{"compound": "HfTaCSb", "space_group": "P63mc", "system": "on the lattice of HfZrCSb", "method": "r2SCAN", "mean distance to the nearest neighbour [Å]": 2.449, "mean distance from the Ta site to its 3 nearest neighbours [Å]": 2.266}
{"compound": "SeSr4Te3", "space_group": "No. 65", "system": "on the lattice of Ba4SeTe3", "method": "HSE06", "mean distance to the nearest neighbour [Å]": 3.440, "mean distance from the Sr site to its 6 nearest neighbours [Å]": 3.473}
{"compound": "intermetallic TaNb2Mo5", "space_group": "No. 139", "system": "-1.5% biaxial strain in the (001) plane, other dimensions held", "method": "r2SCAN", "mean distance to the nearest neighbour [Å]": 2.739, "shortest distance from Ta to its first shell of neighbours [Å]": 2.736, "longest distance from Ta to its first shell of neighbours [Å]": 2.736}
{"compound": "intermetallic RhPt2Sn", "space_group": "No. 123", "system": "+2.4% uniaxial strain along [110], other dimensions held", "method": "r2SCAN", "mean distance to the nearest neighbour [Å]": 2.793, "shortest distance from Pt to its first shell of neighbours [Å]": 2.793, "longest distance from Pt to its first shell of neighbours [Å]": 2.860}
{"compound": "InAl3P2As2", "space_group": "P-4m2", "system": "+2% uniaxial strain along [110], other dimensions held", "method": "r2SCAN", "mean distance to the nearest neighbour [Å]": 2.452, "shortest distance from Al to its first shell of neighbours [Å]": 2.417, "longest distance from Al to its first shell of neighbours [Å]": 2.459}
{"compound": "CMoNTa", "space_group": "No. 31", "system": "on the lattice of TaNbCN", "method": "r2SCAN", "mean distance to the nearest neighbour [Å]": 2.191, "mean distance from the Mo site to its 6 nearest neighbours [Å]": 2.200}
{"compound": "intermetallic TiAgCu2", "space_group": "No. 139", "system": "on the lattice of TiRhCu2", "method": "r2SCAN", "mean distance to the nearest neighbour [Å]": 2.522, "mean distance from the Ag site to its 12 nearest neighbours [Å]": 2.647}
{"compound": "AlF4Ga3Se4", "space_group": "No. 156", "system": "on the lattice of AlGa3S4F4", "method": "rVV10", "mean distance to the nearest neighbour [Å]": 1.975, "mean distance from the Se site to its 3 nearest neighbours [Å]": 2.399}
{"compound": "lithium lutetium niobium oxide (LiLu2NbO6)", "space_group": "No. 146", "system": "on the lattice of LiLa2NbO6", "method": "PBEsol", "mean distance to the nearest neighbour [Å]": 2.060, "mean distance from the Lu site to its 3 nearest neighbours [Å]": 2.211}
{"compound": "Hf3O8Si", "space_group": "No. 215", "system": "on the lattice of Hf3GeO8", "method": "r2SCAN", "mean distance to the nearest neighbour [Å]": 1.903, "mean distance from the Si site to its 4 nearest neighbours [Å]": 1.679}
{"compound": "CoHf2IrSi4Zr2", "space_group": "No. 21", "system": "on the lattice of Zr2Ta2CoIrSi4", "method": "r2SCAN", "mean distance to the nearest neighbour [Å]": 2.475, "mean distance from the Hf site to its 8 nearest neighbours [Å]": 2.621}
{"compound": "zirconium trisulfide", "space_group": "No. 11", "system": "+2.25% uniaxial strain along [100], other dimensions held", "method": "r2SCAN+D3(BJ)", "mean distance to the nearest neighbour [Å]": 2.330, "shortest distance from Zr to its first shell of neighbours [Å]": 2.601, "longest distance from Zr to its first shell of neighbours [Å]": 2.766}
{"compound": "Sr2CN2F2", "space_group": "P-3m1", "system": "+1% uniaxial strain along [1-100], other dimensions held", "method": "HSE06", "mean distance to the nearest neighbour [Å]": 1.959, "shortest distance from Sr to its first shell of neighbours [Å]": 2.508, "longest distance from Sr to its first shell of neighbours [Å]": 2.665}
{"compound": "lutetium hafnium nitride (LuHfN)", "space_group": "No. 187", "system": "on the lattice of ScHfN", "method": "r2SCAN", "mean distance to the nearest neighbour [Å]": 2.407, "mean distance from the Lu site to its 3 nearest neighbours [Å]": 2.254}
{"compound": "SnPbSi2O8", "space_group": "Cmmm", "system": "on the lattice of SnGeSi2O8", "method": "r2SCAN", "mean distance to the nearest neighbour [Å]": 1.775, "mean distance from the Pb site to its 6 nearest neighbours [Å]": 2.045}
{"compound": "indium gallium aluminum oxide (In2GaAlO6)", "space_group": "No. 187", "system": "+2.4% biaxial strain in the (0001) plane, other dimensions held", "method": "r2SCAN", "mean distance to the nearest neighbour [Å]": 1.988, "shortest distance from In to its first shell of neighbours [Å]": 2.217, "longest distance from In to its first shell of neighbours [Å]": 2.218}
{"compound": "Br3Cu2IK6", "space_group": "No. 5", "system": "on the lattice of K6Au2IBr3", "method": "HSE06", "mean distance to the nearest neighbour [Å]": 3.345, "mean distance from the Cu site to its 6 nearest neighbours [Å]": 3.439}
{"compound": "MgS2SeZn2", "space_group": "No. 44", "system": "on the lattice of CdZn2S2Se", "method": "r2SCAN", "mean distance to the nearest neighbour [Å]": 2.413, "mean distance from the Mg site to its 4 nearest neighbours [Å]": 2.519}
{"compound": "Sc2CSe", "space_group": "P63/mmc", "system": "on the lattice of Y2CSe", "method": "r2SCAN", "mean distance to the nearest neighbour [Å]": 2.634, "mean distance from the Sc site to its 3 nearest neighbours [Å]": 2.517}
{"compound": "As2Ga5N2P", "space_group": "No. 160", "system": "on the lattice of Al5N2PAs2", "method": "r2SCAN", "mean distance to the nearest neighbour [Å]": 2.139, "mean distance from the Ga site to its first shell of neighbours [Å]": 2.216}
{"compound": "BrCl3CsMgRb", "space_group": "No. 107", "system": "+3% biaxial strain in the (001) plane, other dimensions held", "method": "HSE06", "mean distance to the nearest neighbour [Å]": 2.835, "shortest distance from Mg to its first shell of neighbours [Å]": 2.440, "longest distance from Mg to its first shell of neighbours [Å]": 2.671}
{"compound": "copper silicide (Cu2Si)", "space_group": "No. 189", "system": "on the lattice of Pd2Si", "method": "r2SCAN", "mean distance to the nearest neighbour [Å]": 2.430, "mean distance from the Cu site to its first shell of neighbours [Å]": 2.656}
{"compound": "GdCuMnGe2", "space_group": "I-4m2", "system": "-3.6% biaxial strain in the (100) plane, other dimensions held", "method": "PBEsol", "mean distance to the nearest neighbour [Å]": 2.494, "shortest distance from Cu to its first shell of neighbours [Å]": 2.358, "longest distance from Cu to its first shell of neighbours [Å]": 2.379}
{"compound": "barium bismuth oxide (BaBi2O4)", "space_group": "No. 12", "system": "+2.4% biaxial strain in the (100) plane, other dimensions held", "method": "r2SCAN+D3(BJ)", "mean distance to the nearest neighbour [Å]": 2.144, "shortest distance from Ba to its first shell of neighbours [Å]": 2.660, "longest distance from Ba to its first shell of neighbours [Å]": 3.002}